r²SCAN gives a cubic Sc₂NiGa(111) slab (No. 225) a work function of 3.07 eV.
r²SCAN gives a rhombohedral Lu₂OsAl₃(01-12) slab (No. 166) a work function of 3.90 eV.
r²SCAN gives the (110) surface of Ir2Ga (P2/m) a work function of 5.05 eV.
r²SCAN gives a rhombohedral Ti₅Pd₂C₄(0001) slab (No. 166) a work function of 4.07 eV.
r2SCAN+rVV10 gives a rhombohedral Li₅Si₂(01-12) slab (No. 166) a work function of 2.36 eV.
r²SCAN gives a monoclinic MnFeSi₂(101) slab (No. 4) a work function of 4.87 eV.
r²SCAN predicts that an orthorhombic LiAlW₂N₄(100) slab (No. 58) has a work function of 3.37 eV.
r²SCAN predicts that a hexagonal Ta₄CN₃(10-10) slab (No. 194) has a work function of 4.99 eV.
r²SCAN predicts that a tetragonal Mg₂Ir(001) slab (No. 139) has a work function of 3.14 eV.
r²SCAN predicts that a tetragonal Tl₂Ba₃O₆(100) slab (No. 139) has a work function of 3.91 eV.
r²SCAN predicts that a tetragonal Rh₄Ga₂Al₃(001) slab (No. 139) has a work function of 3.68 eV.
r2SCAN+rVV10 gives a trigonal GeTe₃(21-30) slab (No. 164) a work function of 4.78 eV.
r²SCAN gives a rhombohedral La₂Ru₅Ga₂(0001) slab (No. 166) a work function of 2.46 eV.
r²SCAN predicts that a D88 Zr₅Si₃(11-22) slab has a work function of 3.64 eV.
r²SCAN gives the (110) surface of α-ZrSi (Pnma) a work function of 3.67 eV.
r²SCAN predicts that a monoclinic AcCo₂Si₂(011) slab (No. 14) (nonmagnetic calculation) has a work function of 2.59 eV.
r²SCAN gives a rhombohedral Mn₃SnBi(0001) slab (No. 166) a work function of 4.26 eV.
PBEsol predicts that the (101) surface of MoGeSb (P4/nmm) has a work function of 4.66 eV.
LDA predicts that a trigonal Hf₆Ta₃Sn₄C₆(0001) slab (No. 164) has a work function of 5.14 eV.
r²SCAN gives a trigonal Ta₂PdC(0001) slab (No. 164) a work function of 3.95 eV.
r²SCAN predicts that the (0001) surface of Mg2PtSi (P63/mmc) has a work function of 2.08 eV.
r²SCAN gives a tetragonal Pt₈Be(411) slab (No. 139) a work function of 5.45 eV.
r²SCAN gives a rhombohedral Ti₉Pt₂C₈(0001) slab (No. 166) a work function of 4.20 eV.
r²SCAN gives the (110) surface of PtSi2 (Cmce) a work function of 4.84 eV.
r²SCAN gives a tetragonal TaHg₂Ga(101) slab (No. 123) a work function of 4.31 eV.
r²SCAN gives a trigonal Ni₂In₂Ge(0001) slab (No. 164) (nonmagnetic calculation) a work function of 4.55 eV.
r²SCAN predicts that the (001) surface of Ge2Si (I4/mmm) has a work function of 4.89 eV.
r2SCAN+rVV10 gives the (100) surface of CrNbSe5 (P21/m) a work function of 4.93 eV.
r²SCAN gives a tetragonal Nb₂Ni₈TlSb₂(001) slab (No. 139) (nonmagnetic calculation) a work function of 2.97 eV.
r²SCAN predicts that an orthorhombic NiSbO₄(010) slab (No. 65) has a work function of 7.31 eV.
r²SCAN gives the (001) surface of BaCoGa6 (P4/mmm) a work function of 2.33 eV.
r²SCAN gives a trigonal Zr₆CN(0001) slab (No. 163) a work function of 4.24 eV.